Calculated properties

Task: estimate the DFT (LDA) result for the neutral Mo_i defect in Mo2S3Te (space group Pmn2_1) (supercell of 24 atoms).
Answer: computed energy gap between occupied and unoccupied states 0.000 eV

Q: What does hybrid DFT (HSE06) give for Hf2TiVO8 (space group P2/m)?
A: The computed energy gap between occupied and unoccupied states is 2.842 eV and the largest local spin magnetic moment μ_spin is 1.019 μB.

Task: estimate the HSE06@PBE result for O substituting for F (4-fold site) in MgCdF4 (space group Cmmm) (under +1.5% of biaxial strain in the (010) plane ({110} on the underlying tetragonal axes), 12.5% O).
Answer: computed energy gap between occupied and unoccupied states 3.420 eV, total spin magnetic moment of the cell 1 μB and largest local spin magnetic moment μ_spin 0.523 μB

Q: What does DFT-PBEsol give for the neutral Ba_Sr defect in 4H-BaMn2O6Sr (supercell of 40 atoms) (remark: not the ground state)?
A: The computed energy gap between occupied and unoccupied states is 0.191 eV.

Task: estimate the PBE0 result for Al10CuLiO16 (space group P2/m).
Answer: computed energy gap between occupied and unoccupied states 3.394 eV

Task: estimate the DFT-PBEsol result for a neutral Si-on-Ge antisite (site 3 of 9) in Ge3Si (space group P3m1) (36-atom cell).
Answer: computed energy gap between occupied and unoccupied states 0.051 eV

Q: What does PBE+D3 give for AlAs2In4Sb3 (space group Cm)?
A: The computed energy gap between occupied and unoccupied states is 0.000 eV.

Q: What does optB88-vdW give for the Zn_Fe defect in AlFe2V (space group Immm) (25% Zn doping, +2% biaxial strain in the (110) plane)?
A: The computed energy gap between occupied and unoccupied states is 0.000 eV.

Q: What does HSE06@PBE give for the N_O defect in calcite-type BGaO3 (space group R-3c) (dopant: N, 16.7%)?
A: The computed energy gap between occupied and unoccupied states is 2.680 eV, the total spin magnetic moment of the cell is 1 μB and the largest local spin magnetic moment μ_spin is 0.299 μB.

Q: What does HSE03 give for the Cr_Mo defect (next to 3 Se and 3 Te) in MoSeTe (space group P-6m2) (dopant: Cr, 25%) (remark: doubtful)?
A: The computed energy gap between occupied and unoccupied states is 0.162 eV.

Task: estimate the DFT-PBE result for the neutral v_In defect in AlAsInSb (space group Pmm2) (supercell of 32 atoms).
Answer: computed energy gap between occupied and unoccupied states 0.000 eV

Task: estimate the DFT-PBEsol result for the neutral Ga_In defect in As2GaIn (space group P3m1) (supercell of 36 atoms).
Answer: computed energy gap between occupied and unoccupied states 0.000 eV

Q: What does DFT (LDA) give for the As_Ge defect (next to 3 Ge and 1 Si) in GeSi (space group Cm) (-1% biaxial strain in the (10-10) plane (cubic {211}), 8.33% As substitution)?
A: The computed energy gap between occupied and unoccupied states is 0.000 eV.

Q: What does AM05 give for Cr substituting for Cd in CdO (space group Fm-3m) (25% Cr) (remark: doubtful: the moment doesn't fit the electron count, so bands are partly filled on this k-mesh)?
A: The computed energy gap between occupied and unoccupied states is 0.000 eV.

Q: What does WC give for the neutral P_Ga defect in Al2As2GaP (space group P3m1) (supercell of 24 atoms)?
A: The computed energy gap between occupied and unoccupied states is 0.000 eV.

Task: estimate the DFT-PBEsol result for Ga substituting for Ge in diamond-cubic Ge (space group Fd-3m) (1 in 32).
Answer: computed energy gap between occupied and unoccupied states 0.000 eV